Computed values

compound, space group, theory, heat of formation [eV atom⁻¹]
Sc₈CP₃Te₃, "R3̄m, rhombohedral", r2SCAN, -1.32
ScRuRhIn, "F4̄3m, cubic", r2SCAN, -0.63
TlNbV₂O₈, "Pnma, orthorhombic", r2SCAN, -2.48
Ni5Pt4Cu4, I4/m, r2SCAN, -0.09
Ca₄Sb₂N, "I4/mmm, tetragonal", r2SCAN+rVV10, -1.21
VMo₂Al, "P4₂/mmc, tetragonal", r2SCAN, -0.25
Ca₂Cu₃Si₅, "Ibam, orthorhombic", r2SCAN, -0.35
Sc₃Au₄Zn₂, "C2/m, monoclinic", r2SCAN, -0.69
Ca₅Ag₄, "P2₁/c, monoclinic", r2SCAN, -0.27
PbSn₂Po₃, "Immm, orthorhombic", r2SCAN+rVV10, -0.20
SrLu₂S₄, "Pnma, orthorhombic", r2SCAN, -2.41
RaHfF₆, "R3̄m, rhombohedral", r2SCAN, -4.14
Pt6CuZn3, P21/m, r2SCAN, -0.38
Fr2AgBiF6, Fm-3m, r2SCAN, -2.45
Ba₂SrGa₂, "Immm, orthorhombic", r2SCAN, -0.35
K₃CrS₃, "C2/m, monoclinic", r2SCAN+rVV10, -1.23
CrPd₁₂Bi₃, "P4/mmm, tetragonal", r2SCAN, -0.21
Ta₂Ir₂In, "P4/mbm, tetragonal", r2SCAN, -0.49
Ra₂Po₃, "P1̄, triclinic", r2SCAN+rVV10, -1.35
Hg₃PuO₂F₆, "Cmmm, orthorhombic", r2SCAN+rVV10, -2.21
CoGaSn, C2/m, r2SCAN, 0.03
EuLu₂Se₃, "P3̄m1, trigonal", r2SCAN, -1.97
La₄RhInGe₄, "C2/m, monoclinic", r2SCAN, -0.91
PaInGe₂, "P4/mmm, tetragonal", r2SCAN, -0.37